Computed values

| compound | space group | theory | remark | result |
|---|---|---|---|---|
| Cr5Cu2Li3Se10 | #160 | r2SCAN+rVV10 | the magnetic order is undecided | maximum local moment m_max 3.02 μB; magnetisation μ0M 0.47 T; absolute spin polarisation at the Fermi level 90 %; energy advantage of parallel spin alignment over the best alternative arrangement 0.0 meV per magnetic atom |
| CuAgGdI5 | #4 | r2SCAN | - | maximum local moment m_max 7.00 μB; magnetisation μ0M 0.28 T; energy advantage of parallel spin alignment over the best alternative arrangement 0.0 meV per magnetic atom |
| NbMnI6 | #149 | r2SCAN+U+rVV10 | - | maximum local moment m_max 4.60 μB; magnetisation μ0M 0.24 T; energy advantage of parallel spin alignment over the best alternative arrangement 5 meV per magnetic atom |
| Ga6FeMnN8 | #156 | r2SCAN | - | maximum local moment m_max 3.62 μB; magnetisation μ0M 0.06 T; absolute spin polarisation at the Fermi level 100 %; energy advantage of parallel spin alignment over the best alternative arrangement -6 meV per magnetic atom |